First-principles data

formula  space group  theory  net moment [μB/atom]
orthorhombic BeNH  Pmn2₁, #31  DFT (r2SCAN)  0.00